We ran transition-state theory on optB88-vdW//r²SCAN+rVV10 on H2 adsorbed on a full inhibitor layer of C6H6 (bound by C6H6 → C6H5* + ½ H2; 2.7 per nm²) on clean W(110) surface (lateral cell area 1.48 nm², under 10 Pa of gas) (remark: r2SCAN+rVV10 missed its lab check on layers' densities and losses) and found that its log10 of the equilibrium fractional coverage by the intact molecule, ignoring reactions (250 °C) is -7.8.
When bis(ethylbenzene)molybdenum adsorbed on bare (001) face of TiSi₂ in the C54 structure (Strukturbericht notation) (lateral cell area 1.57 nm², under 10 Pa of gas) is calculated with transition-state theory on r²SCAN+rVV10 (remark: not checked against measurements; a structure isn't fully relaxed; the adsorbed molecule has a nearly broken bond; the slab has a lower form), the log10 of the equilibrium fractional coverage by the intact molecule, ignoring reactions (250 °C) is 0.0.